a-SiO$_2$ slab with 4.1 surface OH per nm², H2 adsorbed on a full inhibitor layer of ethanol (bound by EtOH + OH* → C2H5O* + H2O; 3.4 per nm²), supercell area of 1.45 nm²; r2SCAN+rVV10 (remark: this method missed its lab check on layers' densities and losses; one patch of a glass that a learned potential made; the slab has a lower form); molecular adsorption energy, E(surface + molecule) − E(surface) − E(molecule): -0.10 eV
Mo (110), bare, tricarbonyl(trimethylenemethane)ruthenium adsorbed on a full inhibitor layer of (dimethylamino)trimethylsilane (bound by SiMe3(NMe2) → SiC5H14N* + ½ H2; 2.0 per nm²), supercell area of 1.54 nm²; rev-vdW-DF2//r2SCAN+rVV10 (remark: not checked against measurements; it binds more strongly between the inhibitors; its electronic state is in doubt); molecular adsorption energy, E(surface + molecule) − E(surface) − E(molecule): -0.23 eV